{"compound": "LiZnN", "space_group": "F-43m", "method": "GGA-PBEsol", "remark": "without LO-TO splitting", "highest-frequency Γ mode without LO–TO splitting [cm^-1]": 483}
{"compound": "FeGa2Te4", "space_group": "P-42m", "method": "MACE-MPA-0 (machine-learned potential)", "Hill shear modulus [GPa]": 17.83, "E_VRH [GPa]": 45.53, "elastic constant C11 [GPa]": 49.90, "elastic constant C12 [GPa]": 26.22, "elastic constant C13 [GPa]": 27.00, "elastic constant C33 [GPa]": 45.73}
{"compound": "AgCoO2 (silver cobalt oxide)", "space_group": "P4/mmm", "method": "GGA-PBE", "remark": "not the ground state", "DOS near E_F (about ±0.2 eV) [states/eV per atom]": 0.913, "avg. Fermi velocity v_F [10⁵ m/s]": 2.516, "near-E_F spin polarization [%]": -59.15, "maximum spin magnetic moment on a single atom [μ_B]": 2.597}
{"compound": "Sr2TiMnO6", "space_group": "P4/mmm", "method": "GGA-PBE", "magnetization M [μ_B/atom]": 0.30}
{"compound": "RuCoNiSi6", "space_group": "P3m1", "method": "GGA-PBEsol", "lattice parameter along the a axis [Å]": 3.830, "unit-cell parameter c [Å]": 9.538, "crystal density [g/cm3]": 5.306, "mean nearest-neighbor separation [Å]": 2.320, "minimum first-shell distance around Si [Å]": 2.264, "longest center-to-vertex distance in the Si coordination polyhedron [Å]": 2.909}
{"compound": "K2SiBrI5", "space_group": "I4mm", "method": "MACE-MPA-0 (machine-learned potential)", "formation energy [eV per atom]": -0.97}
{"compound": "ordered Cd0.5Zn0.5F2", "space_group": "Cmmm", "system": "at p = 9 GPa", "method": "GGA-PBEsol", "lattice parameter along the a axis [Å]": 6.758, "b-axis length [Å]": 6.775, "unit-cell parameter c [Å]": 3.254, "crystal density [g/cm3]": 5.657, "mean nearest-neighbor separation [Å]": 2.006, "minimum first-shell distance around F [Å]": 1.933}
{"compound": "zeta-Nb4C3", "system": "[11-20] axis strained uniaxially by -1.5%", "method": "MACE-MPA-0 (machine-learned potential)", "remark": "doubtful: the cells may differ in a second way, such as a distortion that only some of them made, so their differences needn't come from the stated change", "V/N [A^3/atom]": 12.5}
{"compound": "ordered AlSe0.5S0.5", "space_group": "P-6m2", "method": "PBE+D3(BJ)", "formation energy [eV per atom]": -0.78}
{"compound": "layered LiTiS2", "space_group": "P-3m1", "method": "rev-vdW-DF2", "DOS near E_F (about ±0.2 eV) [states/eV per atom]": 0.480, "avg. Fermi velocity v_F [10⁵ m/s]": 3.932}
{"compound": "Bi3As5O12", "space_group": "P1", "method": "DFT-LDA", "electron effective mass [m₀]": 1.04}
{"compound": "ZrCrO5", "space_group": "Pm", "system": "in the ZrMoO5 lattice", "method": "GGA-PBEsol", "remark": "doubtful", "calculated VBM–CBM gap [eV]": 0.00}
{"compound": "Zn2HfSiO6", "space_group": "R3", "method": "GGA-PBE", "formation energy [eV per atom]": -2.30}
{"compound": "K4ZnBi2", "space_group": "C2221", "method": "GGA-PBEsol", "formation energy [eV per atom]": -0.35}
{"compound": "TaVP2", "space_group": "C2", "method": "optB86b-vdW", "remark": "doubtful: it includes the strain energy of another functional's geometry", "formation energy [eV per atom]": -0.88}
{"compound": "RbLiGe2Cl6", "space_group": "P4/mmm", "system": "at p = 3 GPa", "method": "GGA-PBE", "electron effective mass [m₀]": 0.08}